Simulation summary

Crystal; Space group; Theory; Result
Au3Ba3O; No. 12; r2SCAN meta-GGA; "average partial charge on barium by Bader partitioning 1.38 e; average partial charge on gold by Bader partitioning -0.91 e; average partial charge on oxygen by Bader partitioning -1.41 e"
Ga2NiSc5; No. 55; r2SCAN meta-GGA; "imaginary dielectric function ε_2 (interband only) at 3 eV 13; imaginary dielectric function ε_2 (interband only) at 5 eV 7.8"
Co4MoTa; No. 164; r2SCAN meta-GGA; "electric field gradient (EFG) V_zz at tantalum nuclei 2.17 ×10²¹ V/m²; Ta-site field-gradient asymmetry parameter 0.00; absolute value of the nuclear quadrupole coupling constant of tantalum 166 MHz; highest-frequency Ta NQR line 35.6 MHz; electric field gradient (EFG) V_zz at molybdenum nuclei -0.83 ×10²¹ V/m²; Mo-site field-gradient asymmetry parameter 0.00"
In2Pt9Ta; No. 123; r2SCAN meta-GGA; "Re(ε) at 633 nm 11; imaginary part of the dielectric function at 633 nm 39"